Calculated properties

KVOBr2 (P4/mmm, #123)
functional: r²SCAN+rVV10
calculated density: 4.12 g/cc
energy relative to the most stable decomposition products: 204 meV atom⁻¹
cohesive energy (E_coh): 4.14 eV/atom
density of states at the Fermi level: 0.32 per eV per atom

PtO2 (Pnma, #62)
functional: r²SCAN
calculated density: 11.17 g/cc
energy relative to the most stable decomposition products: 39 meV atom⁻¹
cohesive energy (E_coh): 4.37 eV/atom
observed: PtO2 (P-3m1): density = 10.2 g/cm³

ScAuSi (P63mc, #186), element: Au
functional: PBEsol, harmonic
lowest Γ-point optical phonon frequency (PBEsol, negative if imaginary): 85 1/cm
highest zone-centre vibrational frequency in PBEsol neglecting LO–TO splitting: 313 1/cm
PBEsol-calculated frequency of the lowest-lying cell-doubling phonon (negative for an unstable mode): 62 1/cm
most negative phonon frequency (PBEsol, 0 if no imaginary modes): 0 1/cm
highest phonon frequency calculated with PBEsol: 348 1/cm
average phonon frequency (PBEsol): 193 1/cm

Li6GeBr8 (Fm-3m, #225)
functional: r²SCAN
high-frequency dielectric constant ε∞ (r2SCAN): 3.74